Within PBEsol on HSE06 geometries, the Co_{Zr} defect in monoclinic ZrO2 [P21/c] (charge -2, spin 3/2, about C1 symmetry, nucleus: O with 2 Zr at 1.97 to 2.09 Å and 1 Co at 2.06 Å, 2.06 Å from the atom with the most spin) is found to have an isotropic ¹⁷O hyperfine coupling a of -14.3 MHz, an axial ¹⁷O hyperfine coupling b (A∥ = a + 2b) of -3.02 MHz, a quadrupole coupling eQVzz/h of ¹⁷O of 0.73 MHz and a net spin on the atom (in its Voronoi cell) of 0.066 electrons.

Within PBEsol on HSE06 geometries, the Hf_{Ge}–Va_{Ge} pair in α-quartz GeO2 (charge -1, spin 1/2, about C1 symmetry, nucleus: O with 1 O at 1.31 Å and 1 Ge at 1.85 Å, 1.31 Å from the atom with the most spin) is found to have an isotropic ¹⁷O hyperfine coupling a of -11.2 MHz, an axial ¹⁷O hyperfine coupling b (A∥ = a + 2b) of -56.3 MHz, a quadrupole coupling eQVzz/h of ¹⁷O of -12.0 MHz and a net spin on the atom (in its Voronoi cell) of 0.328 electrons.

Ag on Zn's site next to a vacancy of O in wurtzite ZnO [P63mc] (charge +2, spin 1/2, about Cs symmetry, nucleus: O with 3 Zn at 1.98 to 2.01 Å and 1 Ag at 2.13 Å, 2.13 Å from the atom with the most spin) was studied in HSE06, where its isotropic ¹⁷O hyperfine coupling a equals -57.4 MHz, its axial ¹⁷O hyperfine coupling b (A∥ = a + 2b) equals -42.7 MHz, its quadrupole coupling eQVzz/h of ¹⁷O equals -4.96 MHz, its field-gradient asymmetry η equals 0.06, its net spin on the atom (in its Voronoi cell) equals 0.257 electrons and its net s spin on the atom (in its PAW sphere) equals 0.009 electrons.

F on O's site next to Sc on Mg's site in MgO [Fm-3m] (charge +1, spin 1/2, about C2v symmetry, nucleus: O with 5 Mg at 2.04 to 2.13 Å and 1 Sc at 2.20 Å, 2.2 Å from the atom with the most spin, mean of 2 alike) was studied in r2SCAN on HSE06 geometries (remark: in a test radical the isotropic part was over 25% off the all-electron value), where its isotropic ¹⁷O hyperfine coupling a equals -4.89 MHz and its axial ¹⁷O hyperfine coupling b (A∥ = a + 2b) equals -4.78 MHz.

C on O's site next to Ta on Hf's site in monoclinic HfO2 [P21/c] (charge +2, spin 1/2, on the O site with 3 Hf at a mean 2.08 Å, about C1 symmetry, nucleus: O with 1 C at 1.44 Å, 1 Ta at 2.19 Å and 2 Hf at 2.22 to 2.23 Å, 1.44 Å from the atom with the most spin) was studied in PBEsol on HSE06 geometries, where its isotropic ¹⁷O hyperfine coupling a equals -4.96 MHz, its axial ¹⁷O hyperfine coupling b (A∥ = a + 2b) equals -12.1 MHz, its quadrupole coupling eQVzz/h of ¹⁷O equals -6.42 MHz and its net spin on the atom (in its Voronoi cell) equals 0.076 electrons.

Within HSE06, C on Al's site next to Y on Al's site in α-Al2O3 [R-3c] (charge 0, spin 1/2, about C1 symmetry, nucleus: O with 1 C at 1.39 Å and 3 Al at 1.99 to 2.20 Å, 1.39 Å from the atom with the most spin) is found to have an isotropic ¹⁷O hyperfine coupling a of -16.2 MHz, an axial ¹⁷O hyperfine coupling b (A∥ = a + 2b) of -13.8 MHz, a quadrupole coupling eQVzz/h of ¹⁷O of -9.07 MHz, a field-gradient asymmetry η of 0.22, a net spin on the atom (in its Voronoi cell) of 0.069 electrons and a net s spin on the atom (in its PAW sphere) of 0.002 electrons.

Within PBEsol on HSE06 geometries, the Ga_{Sn}–Ta_{Sn} pair in rutile SnO2 (charge +1, spin 1/2, about Cs symmetry, nucleus: O with 1 Ga at 2.16 Å and 2 Sn at 2.19 to 2.21 Å, with the most spin) is found to have an isotropic ¹⁷O hyperfine coupling a of -17.8 MHz, an axial ¹⁷O hyperfine coupling b (A∥ = a + 2b) of -66.1 MHz, a quadrupole coupling eQVzz/h of ¹⁷O of -2.90 MHz and a net spin on the atom (in its Voronoi cell) of 0.464 electrons.

Within HSE06, La on Hf's site next to La on Zr's site in HfZrO4 [Pc] (polar orthorhombic phase, Hf and Zr in alternate (001) planes, charge -1, spin 1/2, about C1 symmetry, nucleus: O with 2 Hf at 2.14 to 2.21 Å, 1 O at 2.26 Å and 1 Zr at 2.26 Å, with the most spin) (remark: this charge is never the stable one; the defect's images may have set the spin's place) is found to have an isotropic ¹⁷O hyperfine coupling a of -60.3 MHz, an axial ¹⁷O hyperfine coupling b (A∥ = a + 2b) of -88.2 MHz, a quadrupole coupling eQVzz/h of ¹⁷O of -8.38 MHz, a field-gradient asymmetry η of 0.06, a net spin on the atom (in its Voronoi cell) of 0.552 electrons and a net s spin on the atom (in its PAW sphere) of 0.011 electrons.

Ni on La's site in hexagonal La2O3 [P-3m1] (charge +1, spin 2, about Cs symmetry, nucleus: O with 1 Ni at 1.87 Å and 3 La at 2.52 to 2.62 Å, 1.87 Å from the atom with the most spin) was studied in r2SCAN on HSE06 geometries (remark: a lower, rearranged state exists; in a test radical the isotropic part was over 25% off the all-electron value), where its isotropic ¹⁷O hyperfine coupling a equals -14.5 MHz and its axial ¹⁷O hyperfine coupling b (A∥ = a + 2b) equals 4.31 MHz.

Within r2SCAN on HSE06 geometries, Mn on Si's site in Si2N2O [Cmc21] (charge +1, spin 1, about C1 symmetry, nucleus: O with 1 Si at 1.66 Å and 1 Mn at 1.68 Å, 1.68 Å from the atom with the most spin) (remark: in a test radical the isotropic part was over 25% off the all-electron value) is found to have an isotropic ¹⁷O hyperfine coupling a of -4.01 MHz and an axial ¹⁷O hyperfine coupling b (A∥ = a + 2b) of 3.55 MHz.

The Al_{Ga}–Be_{Ga} pair in monoclinic Ga2O3 (charge +1, spin 1, on the Ga site with 4 O at a mean 1.84 Å and the Ga site with 6 O at a mean 2.00 Å, about C1 symmetry, nucleus: O with 1 Be at 1.80 Å and 2 Ga at 2.16 to 2.18 Å, with the most spin) was studied in DD-PBE0 on HSE06 geometries, where its isotropic ¹⁷O hyperfine coupling a equals -28.7 MHz, its axial ¹⁷O hyperfine coupling b (A∥ = a + 2b) equals -66.4 MHz, its quadrupole coupling eQVzz/h of ¹⁷O equals -14.2 MHz and its net spin on the atom (in its Voronoi cell) equals 0.935 electrons.

Within PBEsol on HSE06 geometries, the Bi_{Y} defect in bixbyite Y2O3 (charge -1, spin 1/2, on the Y site with 6 O at a mean 2.28 Å, about C3 symmetry, nucleus: O with 4 Y at 2.25 to 2.31 Å, 3.96 Å from the atom with the most spin, mean of 3 alike) (remark: this charge is never the stable one) is found to have an isotropic ¹⁷O hyperfine coupling a of -8.36 MHz, an axial ¹⁷O hyperfine coupling b (A∥ = a + 2b) of -1.97 MHz, a quadrupole coupling eQVzz/h of ¹⁷O of -0.76 MHz and a net spin on the atom (in its Voronoi cell) of 0.034 electrons.

Within HSE06, the S_{O}–S_{O} pair in quartz (SiO2) [P3221] (charge +1, spin 1/2, about C2 symmetry, nucleus: O with 2 Si at 1.59 to 1.63 Å, 3.17 Å from the atom with the most spin, mean of 2 alike) is found to have an isotropic ¹⁷O hyperfine coupling a of -0.61 MHz, an axial ¹⁷O hyperfine coupling b (A∥ = a + 2b) of -0.86 MHz, a quadrupole coupling eQVzz/h of ¹⁷O of -5.41 MHz, a field-gradient asymmetry η of 0.11, a net spin on the atom (in its Voronoi cell) of 0.004 electrons and a net p spin on the atom (in its PAW sphere) of 0.003 electrons.

Within HSE06, F on O's site next to P on Si's site in ZrSiO4 [I41/amd] (charge +1, spin 1/2, about Cs symmetry, nucleus: O with 1 P at 1.54 Å and 2 Zr at 2.22 to 2.41 Å, 1.54 Å from the atom with the most spin, mean of 2 alike) (remark: this charge is never the stable one) is found to have an isotropic ¹⁷O hyperfine coupling a of -36.3 MHz, an axial ¹⁷O hyperfine coupling b (A∥ = a + 2b) of -15.9 MHz, a quadrupole coupling eQVzz/h of ¹⁷O of -5.26 MHz, a field-gradient asymmetry η of 0.45, a net spin on the atom (in its Voronoi cell) of 0.088 electrons and a net s spin on the atom (in its PAW sphere) of 0.004 electrons.

Within DD-PBE0 on HSE06 geometries, the Os_{In} defect in cubic In2O3 (charge +3, spin 1, on the In site with 6 O at a mean 2.19 Å, about C2 symmetry, nucleus: O with 1 Os at 1.85 Å and 3 In at 2.38 to 2.44 Å, 1.85 Å from the atom with the most spin, mean of 2 alike) is found to have an isotropic ¹⁷O hyperfine coupling a of -4.73 MHz, an axial ¹⁷O hyperfine coupling b (A∥ = a + 2b) of -9.00 MHz, a quadrupole coupling eQVzz/h of ¹⁷O of -6.01 MHz and a net spin on the atom (in its Voronoi cell) of 0.113 electrons.

The Ir_{Ti} defect in rutile (TiO2) (charge 0, spin 1/2, about C2h symmetry, nucleus: O with 3 Ti at 1.95 to 1.98 Å, 4.08 Å from the atom with the most spin, mean of 4 alike) was studied in r2SCAN on HSE06 geometries (remark: in a test radical the isotropic part was over 25% off the all-electron value), where its isotropic ¹⁷O hyperfine coupling a equals -0.59 MHz and its axial ¹⁷O hyperfine coupling b (A∥ = a + 2b) equals -0.51 MHz.